Computed values

Q: What does GAM give for Gd substituting for Ti in Ruddlesden-Popper Sr2TiO4 (space group I4/mmm) (1 in 5) (remark: doubtful: it includes the strain energy of another functional's geometry)?
A: The substitution energy is 3.29 eV.

Task: estimate the r2SCAN+rVV10 result for Ti2Co2Pd (space group P4/mbm).
Answer: average volume per atom 13.1 Å³ per atom